1. Sr2FeO3F (P4/nmm): r²SCAN+U+rVV10 calculated band gap 2.78 eV
2. TiV2Co3Sb3 (Imm2): DFT (PBE) total magnetic moment per atom 0.22 μB per atom
3. half-Heusler LiInSn: DFT (PBEsol) ΔEf -0.23 eV atom⁻¹
4. cubic Ba2PbTiO6 (Fm-3m): DFT (PBE) ΔEf -2.37 eV atom⁻¹
5. orthorhombic Y2Rh3Si5 (Ibam): r2SCAN meta-GGA ΔEf -1.02 eV atom⁻¹
6. orthorhombic dilithium metasilicate (Li2SiO3) (Cmc21), ion: Li, by: vacancy, directions: 1: r²SCAN (on a learned potential's structures, which DFT didn't relax again where its forces were small, with any size correction from that potential's own relaxations) V_Li hopping barrier E_mig for the easiest percolating pathway 0.19 eV
7. NaLiP2O6 (C222): a learned potential, which relaxed it where DFT didn't MLIP equilibrium volume V0 13.30 Å³/atom, MLIP formation energy of the MLIP-relaxed structure -2.482 eV atom⁻¹, energy above hull after MLIP-only relaxation 79 meV per atom
8. tetragonal NaLiAl2Te4 (I4): HSEsol total magnetic moment per atom 0.00 μB per atom
9. orthorhombic AcBiFe2O6 (Imm2): r²SCAN+U maximal altermagnetic spin-splitting energy 0.24 eV, avg. altermagnetic splitting ΔE_avg 0.042 eV, altermagnetic (AM) stabilisation energy ΔE = min(E_non-AM) − min(EAM) 70.5 meV per magnetic atom
10. MoSeCl3 (C2/m): HSE06 hybrid DFT calculated Eg (direct) 1.82 eV
11. tetragonal KAuH2 (I4/mcm): PBEsol, on the structure from r²SCAN+rVV10 PBEsol high-frequency dielectric constant 6.02
12. hexagonal Cs3Si5H (P63/mmc): r²SCAN+rVV10 ΔEf 0.05 eV atom⁻¹
13. tetragonal tripotassium vanadate (K3VO4) (I-42m): r2SCAN meta-GGA density 2.60 g/cm3, cohesion energy 4.64 eV atom⁻¹
14. monoclinic sodium hexafluoronickelate(III) (Na3NiF6) (P21/m): r²SCAN+U ΔEf -2.58 eV atom⁻¹
15. monoclinic TlLaF6 (C2): r2SCAN meta-GGA ΔEf -3.23 eV atom⁻¹
16. (CNCl)(CCl4) (P21/m): r²SCAN+D4 density 1.77 g/cm3
17. monoclinic NbSe2Cl2 (C2/m), gap: HSE06, wavelength: 589, thickness: 500: an independent-particle absorption spectrum (r²SCAN+rVV10, shifted to HSE06's gap) calculated blueshift of the optical absorption onset from the electronic band gap 0.30 eV, spread in the absorption edge across light polarizations 1.14 eV, α at λ = 589 nm 1.06 per μm, theoretical maximum solar cell efficiency for a film 500 nm thick 19.9 %, refractive index at a wavelength of 589 nm 2.80, birefringence at 589 nm 0.321
18. RbCoBr3 (P63/mmc): r²SCAN+rVV10 site magnetic moment (max.) 2.57 Bohr magnetons, μ0M 0.00 T; vs experiment: ordered moment 3.4 μB (for Co, 4.4 K)
19. monoclinic PbSn2BrF5 (Cm): r²SCAN+rVV10 density 6.23 g/cm3, decomposition energy (negative if stable) 7 meV per atom, cohesion energy 4.02 eV atom⁻¹
20. orthorhombic LuMnB2 (Pnma): r2SCAN meta-GGA volume per atom 11.5 Å³/atom
21. tetragonal CuMnF4 (I4/mcm), compare: mixture: PBEsol against the same mixture PBEsol energy relative to the mixture of competing phases -5 meV per atom
22. rhombohedral Cs2CaGe4 (R3): HSE06 hybrid DFT total magnetic moment per atom 0.00 μB per atom
23. cubic Cs2TlAsCl6 (Fm-3m): DD-r²SCANH with spin-orbit coupling offset of the lowest direct gap above the band gap computed with DD-r²SCANH 0.00 eV
24. cubic HfIrSn (F-43m): DFT (PBEsol) ΔEf -0.69 eV atom⁻¹
25. rhombohedral Mn4Co4CuSn (R-3m): DFT (PBE) density 8.36 g/cm3, cohesion energy 4.20 eV atom⁻¹, DOS at the Fermi level 0.82 per eV per atom
26. trigonal Na2Ni3In7 (P-3m1): r2SCAN meta-GGA total magnetic moment per atom 0.00 μB per atom
27. orthorhombic CsSiON (Pca21): r2SCAN meta-GGA density 4.52 g/cm3, decomposition energy (negative if stable) -7 meV per atom, cohesion energy 5.02 eV atom⁻¹
28. EuPtAl (Pnma): r2SCAN meta-GGA volume per atom 20.9 Å³/atom
29. monoclinic Li2Ni3Fe2O7 (Cm): r²SCAN+U ΔEf -1.63 eV atom⁻¹
30. tetragonal La2ZnBi4 (P-4m2): r2SCAN meta-GGA total magnetic moment per atom 0.00 μB per atom
31. orthorhombic Rb2PbO3 (Cmc21), start: HSE06: GW (G0W0 from HSE06) calculated band gap 3.72 eV
32. rhombohedral CsNaBiF7 (R3m): HSEsol total magnetic moment per atom 0.00 μB per atom